formula  system  method  remark  desorption energy of the gas-phase product [eV]
α-SiO2 (cristobalite) (101) with 4.9 surface Si-H per nm²  etch step (*O)3SiH + HF(g) + H2O(g) → (*O)2SiHF + *OH + H2O(g) (HF breaking the Si-O back bond, with H2O as the proton's relay), 1.63 nm² cell  HSE06-D3(BJ)//r2SCAN+rVV10 with a ωB97M-V cluster correction  not checked against measurements; a better way to the gas may need less  0.48